With MACE-MPA-0 (machine-learned potential), we obtain for FeNi8Ag2 (C2/m) (remark: without LO-TO splitting) a highest-frequency Γ mode without LO–TO splitting of 237 cm^-1.
With PBEsol, we obtain for CsPbCO3H (P-6m2) (under an applied pressure of 4.5 GPa) an electron effective mass m* of 0.13 m_0.
With PBEsol, we obtain for TiTaFeIr (F-43m) a Debye temperature ΘD from the average sound velocity of 299.3 K.
With PBEsol, we obtain for silver copper sulfide (Pnma) an electron effective mass m* of 0.25 m_0.
With TPSS, we obtain for Ti3S5Se (R3) a density of states within about 0.2 eV of the Fermi energy of 0.144 states/eV per atom.
With r2SCAN, we obtain for LiLa2RuO6 (P21/c) (-2.4% biaxial strain in the (001) plane) a longest La–neighbour distance in the first coordination sphere of 2.760 Å and an out-of-plane strain ε⊥ for the (001) orientation of 1.974 %.
Calculations on ZrSn5Ga2O2 (Amm2) with PBEsol yield a volume per atom of 20 Å3/atom.
With LDA+SOC, we obtain for TaPd (R-3m) a volume per atom of 16 Å3/atom.
Calculations on Sr2CdSeO6 (Fm-3m) with BEEF-vdW yield a volume per atom of 13 Å3/atom.
Calculations on BaSr2Ti3O9 (P4/mmm) (under biaxial strain of +0.5% in the (100) plane) with PBEsol yield a strain-induced change in total energy of 0.551 meV/atom and a mean in-plane normal stress in the tension-positive convention of 1.827 GPa.
With r2SCAN+D4, we obtain for C2H7N3O2 (P-1) (under an applied pressure of 2 GPa) an electron effective mass m* of 2.91 m_0.
Calculations on MgPbSe2 (P4/mmm) with r2SCAN yield an E_form of -0.9 eV/atom.
With SevenNet-0 (machine-learned potential), we obtain for B5N2P2Sb (R3m) (remark: doubtful: it relaxed to a cell whose proportions differ from the given one's by over 8%; without LO-TO splitting) a highest-frequency Γ mode without LO–TO splitting of 1362 cm^-1.
Calculations on Ba4Mg3Zn (P4/mmm) (under biaxial strain of -1.2% in the (001) plane) with LDA yield a density of states within about 0.2 eV of the Fermi energy of 0.828 states/eV per atom, a strain-induced change in total energy of 0.813 meV/atom and a mean in-plane normal stress in the tension-positive convention of -0.337 GPa.
With PBEsol, we obtain for V5Ir (Cmmm) a volume per atom of 13 Å3/atom.
With DD-r2SCANH, we obtain for C16H12Se2 (P2_1/c) a theoretical smallest valence-to-conduction band gap at the same k-point of 3.261 eV.